Formula  Functional  Remark  Result
a single Ir adatom on one layer of pseudomorphic Ru on Ir(111)  transition-state theory on RPBE with r2SCAN+rVV10's prefactor  not checked against measurements; the added element's arrangement is assumed  single-path hopping rate in the most favorable direction at 25 °C 4000 s⁻¹; single-path hopping rate in the most favorable direction at 100 °C 240000 s⁻¹; single-path hopping rate in the most favorable direction at 250 °C 2.5e+07 s⁻¹; single-path hopping rate in the most favorable direction at 400 °C 3.2e+08 s⁻¹
adsorbed Ru monomer on I-modified Cu(111) (¼ ML I)  transition-state theory on RPBE with r2SCAN+rVV10's prefactor  not checked against measurements; the adatom is metastable, as it's lower once it enters or rearranges the surface; functionals disagree on its spin; the added element's arrangement is assumed  single-path hopping rate in the most favorable direction at 25 °C 7e+10 s⁻¹; single-path hopping rate in the most favorable direction at 100 °C 1.5e+11 s⁻¹
single Cu adatom on Ru(0001) with Bi in a quarter of its top layer  transition-state theory on r2SCAN+rVV10 with PBEsol's prefactor  not checked against measurements; the slab's magnetism may be an artefact; the clean slab's structure differs between functionals; the added element's arrangement is assumed  single-path hopping rate in the most favorable direction at 25 °C 37 s⁻¹; single-path hopping rate in the most favorable direction at 100 °C 6200 s⁻¹; single-path hopping rate in the most favorable direction at 250 °C 2.1e+06 s⁻¹; single-path hopping rate in the most favorable direction at 400 °C 5.4e+07 s⁻¹
isolated Ru(ads) on biaxially strained Mo(110) (ε = −1.5%, compressive)  transition-state theory on PBEsol with r2SCAN+rVV10's prefactor  not checked against measurements  single-path hopping rate in the most favorable direction at 25 °C 0.25 s⁻¹; single-path hopping rate in the most favorable direction at 100 °C 100 s⁻¹; single-path hopping rate in the most favorable direction at 250 °C 91000 s⁻¹; single-path hopping rate in the most favorable direction at 400 °C 4e+06 s⁻¹
a single Mo adatom on bare RuAl(110)  transition-state theory on RPBE with rev-vdW-DF2's prefactor  the same calculation in r2SCAN+rVV10 missed its lab check on barriers  single-path hopping rate in the most favorable direction at 25 °C 6.8e-10 s⁻¹; single-path hopping rate in the most favorable direction at 100 °C 1.6e-05 s⁻¹; single-path hopping rate in the most favorable direction at 250 °C 1.5 s⁻¹; single-path hopping rate in the most favorable direction at 400 °C 900 s⁻¹
a single Al adatom on TiN(111), with a full layer of NH in the places of the next N  transition-state theory on RPBE with r2SCAN+rVV10's prefactor  the same calculation in r2SCAN+rVV10 missed its lab check on barriers; an idealized termination  single-path hopping rate in the most favorable direction at 25 °C 82 s⁻¹; single-path hopping rate in the most favorable direction at 100 °C 13000 s⁻¹; single-path hopping rate in the most favorable direction at 250 °C 4e+06 s⁻¹; single-path hopping rate in the most favorable direction at 400 °C 9.8e+07 s⁻¹
single Mo adatom on Ta(110) with Ga in a quarter of its top layer  transition-state theory on r2SCAN+rVV10  not checked against measurements; the added element's arrangement is assumed  single-path hopping rate in the most favorable direction at 25 °C 4.4e-12 s⁻¹; single-path hopping rate in the most favorable direction at 100 °C 3e-07 s⁻¹; single-path hopping rate in the most favorable direction at 250 °C 0.099 s⁻¹; single-path hopping rate in the most favorable direction at 400 °C 110 s⁻¹
Al adatom on W(110)  transition-state theory on r2SCAN+rVV10  this method missed its lab check on barriers  single-path hopping rate in the most favorable direction at 25 °C 400 s⁻¹; single-path hopping rate in the most favorable direction at 100 °C 43000 s⁻¹; single-path hopping rate in the most favorable direction at 250 °C 8.7e+06 s⁻¹; single-path hopping rate in the most favorable direction at 400 °C 1.7e+08 s⁻¹
Ag adatom on Pt(111)  transition-state theory on RPBE with r2SCAN+rVV10's prefactor  the same calculation in r2SCAN+rVV10 missed its lab check on barriers; only a scale, as the barrier is under 3 kT  single-path hopping rate in the most favorable direction at 250 °C 1.7e+11 s⁻¹; single-path hopping rate in the most favorable direction at 400 °C 2.8e+11 s⁻¹
adsorbed Cu monomer on S-modified Rh(111) (¼ ML S)  transition-state theory on r2SCAN+rVV10 with PBEsol's prefactor  not checked against measurements; the program warned about an electronic state; the slab's magnetism may be an artefact; the added element's arrangement is assumed  single-path hopping rate in the most favorable direction at 25 °C 2.6e+07 s⁻¹; single-path hopping rate in the most favorable direction at 100 °C 2.3e+08 s⁻¹; single-path hopping rate in the most favorable direction at 250 °C 2.8e+09 s⁻¹; single-path hopping rate in the most favorable direction at 400 °C 1.1e+10 s⁻¹
single Mg adatom on Si(111), with one CH3 on each top Si atom  transition-state theory on PBEsol  the same calculation in r2SCAN+rVV10 missed its lab check on barriers; the prefactor is assumed, and may be tenfold off; only a scale, as the barrier is under 3 kT  single-path hopping rate in the most favorable direction at 25 °C 5.5e+12 s⁻¹; single-path hopping rate in the most favorable direction at 100 °C 7.1e+12 s⁻¹; single-path hopping rate in the most favorable direction at 250 °C 1e+13 s⁻¹; single-path hopping rate in the most favorable direction at 400 °C 1.3e+13 s⁻¹
a single Ta adatom on bare θ-TaN(0001), ending in Ta  transition-state theory on rev-vdW-DF2  the same calculation in r2SCAN+rVV10 missed its lab check on barriers  single-path hopping rate in the most favorable direction at 25 °C 6.3e+08 s⁻¹; single-path hopping rate in the most favorable direction at 100 °C 3e+09 s⁻¹; single-path hopping rate in the most favorable direction at 250 °C 1.7e+10 s⁻¹; single-path hopping rate in the most favorable direction at 400 °C 4.6e+10 s⁻¹